Calculated properties

a mean-field microkinetic model on optB88-vdW//rev-vdW-DF2 (worse than guessing on published processes) predicts that TiF4/SiCl4/H2 thermal ALD of TiSi2 on Si-terminated C49-TiSi2(021) (a < c < b setting) (doses: 10 Pa for 2 s then 100 Pa for 10 s then 100 Pa for 10 s, with 5 s purges) (remark: this model missed its lab check; some by-products' volatility is assumed; no growth of TiSi2; that may be false, as this functional puts deposition too far uphill) has a net Si growth per cycle (100 °C) of -0.0077 atoms/nm², a net Ti growth per cycle (100 °C) of 0.0071 atoms/nm², a net Si growth per cycle (200 °C) of 0.00 atoms/nm², a net Ti growth per cycle (200 °C) of 0.00 atoms/nm², a net Si growth per cycle (300 °C) of -0.049 atoms/nm² and a net Ti growth per cycle (300 °C) of -0.024 atoms/nm².